Computed values

compound & symmetry & case & functional & remark & defect formation energy [eV] \\
\hline
Ga$_3$Al$_2$As$_2$Sb$_3$ & Cm, monoclinic & neutral Al vacancy (next to 3 As and 1 Sb), 30 atoms per supercell, pure elements as reference & PET-OMat-S (machine-learned potential) & - & 2.95 \\
Hf3ZrO8 & Pmm2 & neutral O vacancy (site 3 of 6), 24-atom cell, from the pure elements & PBE & doubtful: it includes the strain energy of another functional's geometry & 5.89 \\
GaAlP$_2$ & R3m, rhombohedral & neutral Ga-on-P antisite defect (next to 1 Al and 3 Ga), 28 atoms per supercell, pure elements as reference & SevenNet-0 (machine-learned potential) & - & 1.61 \\
Sc$_2$GaAlO$_6$ & R3, rhombohedral & neutral interstitial Al, 40 atoms per supercell, pure elements as reference & SevenNet-0 (machine-learned potential) & - & 2.89 \\
YGaAl$_4$N$_6$ & Cm, monoclinic & neutral Ga-on-Al antisite defect (site 4 of 4), 36 atoms per supercell, pure elements as reference & PBEsol & - & 1.81 \\
willemite-II Si3N4 & I-43d & neutral Si vacancy, 28-atom cell, Si-rich & rSCAN & doubtful: it includes the strain energy of another functional's geometry & 10.57 \\
GeSi3O8 & Cmmm & neutral O vacancy (site 1 of 3), 24-atom cell, from the pure elements & LDA & doubtful: it includes the strain energy of another functional's geometry & 5.41 \\
Ti$_3$S$_5$Se & - & neutral S vacancy (site 2 of 5) in a sheet, 27 atoms per supercell, pure elements as reference & r2SCAN & - & 2.20 \\